Computed values

| Compound | Method | Remark | VBM of the film relative to the substrate [eV] | CBM of the film relative to the substrate [eV] |
|---|---|---|---|---|
| Cmcm CsCuO(100)/Fm-3m SrO(100) junction | r2SCAN+rVV10 with HSE06 band edges | - | 0.927 | -1.66 |
| F-43m BeSe(111)A/Pnma SrTa2O6(101) junction | r2SCAN+rVV10 with HSE06 band edges | - | 2.28 | 0.813 |
| Cmcm Sr2Ta2O7(010)/I-42d CuGaSe2(101) junction, lattice match 2 | r2SCAN+rVV10 with HSE06 band edges | - | -2.56 | 0.436 |
| P-3m1 TiS2(0001) on I-42m Cu2CdGeSe4(001) | r2SCAN+rVV10 with HSE06 band edges | - | 0.161 | -0.0522 |
| P-4m2 AlInP2(112) [zincblende (110)]/R-3m CdCN2(11-20) junction | r2SCAN+rVV10 with HSE06 band edges | - | 0.773 | -0.638 |
| R-3c Ga2O3(01-12)/Pnna GeAsSe(001) junction | r2SCAN+rVV10 with HSE06 band edges | - | -1.16 | 1.20 |
| P2_1/c NdPO4(010)/Fd-3m Si(111) junction, lattice match 2 | r2SCAN+rVV10 with HSE06 band edges | 4f levels left out | -3.78 | 2.62 |
| Fm-3m Li2Se(111)/P6_3/mmc MoTe2(0001) junction | r2SCAN+rVV10 with HSE06 band edges | - | 0.293 | 2.76 |